crystal	symmetry	case	functional	remark	result
CsBrF4	Immm	neutral Cs vacancy, 24-atom cell, from the pure elements	LDA	doubtful: it includes the strain energy of another functional's geometry	defect formation enthalpy ΔH_f 6.17 eV
Hf2TiS6	C2/m	sheet, 2 layers	PBE	-	conduction-band effective mass 0.51 m₀
TiTaNb4N6	P3m1, No. 156	-	PET-MAD-S 1.6 (machine-learned potential)	-	single-crystal elastic constant C44 199.5 GPa; ν_H 0.175
SnSiGe	Cm, No. 8	-	PBE	-	ΔH_mix relative to SnSi2 (C2/m) and SnGe2 (C2/m) 13.06 meV atom⁻¹
In3Al2GaN6	P31m, No. 157	-	PBE	-	direction-averaged hole mass m_h (harmonic mean) 0.317 m₀; polycrystalline shear modulus in the Voigt-Reuss-Hill approximation 73.20 GPa; Hill-averaged Young's modulus 188.3 GPa; highest Gamma-point phonon wavenumber of the calculated cell 682.7 1/cm; ΔH_mix relative to InGaN2 (P3m1) and InAlN2 (P3m1) -1.527 meV atom⁻¹; ν_H 0.286
SnGe3	P3m1	neutral Sn vacancy, 36-atom cell, Ge-rich	PBEsol	-	defect formation enthalpy ΔH_f 1.94 eV
PbBr2	P63mc, No. 186	ultrathin sheet, 2L	HSE03	-	conduction band minimum below the vacuum level 4.15 eV
(010)-oriented HfNbN2 surface	C2/m, No. 12	film 6.1 angstroms in thickness	PET-MAD-S 1.6 (machine-learned potential)	-	surface energy 2.78 J/m²
BiSb7	R3m, No. 160	neutral Sb vacancy defect (Vac_Sb) (site 2 of 3), supercell of 32 atoms, under antimony-rich conditions	PET-MAD-S 1.6 (machine-learned potential)	-	defect formation enthalpy ΔH_f 1.53 eV
In2PO5	P-1, No. 2	-	PBE0@PBE	-	calculated max. energy gap near E_F 3.954 eV; calculated HOMO-LUMO gap 3.954 eV
ZrTiS3Se	P3m1, No. 156	P at the Se position (P_Se), sublattice concentration 1/4	HSE06	doubtful	calculated max. energy gap near E_F 0.395 eV; total spin magnetic moment of the cell 0.000 μ_B; largest single-site spin moment (m_max) 0.000 μ_B
Mg4ZnO5	C2/m	(100) surface, 8.6 Å film	PBEsol	-	conduction band minimum below the vacuum level 4.30 eV